wurtzite BeO with Zn on 41.7% of the cation sites, stress-free, one quasi-random Be28Zn20O48 cell
functional: r2SCAN+rVV10
mean Z* of Be normal to the c axis: 1.89 e
average Born effective charge of Be along the c axis: 1.95 e
mean Z* of Zn normal to the c axis: 1.96 e
average Born effective charge of Zn along the c axis: 2.05 e
mean Z* of O normal to the c axis: -1.92 e
average Born effective charge of O along the c axis: -1.99 e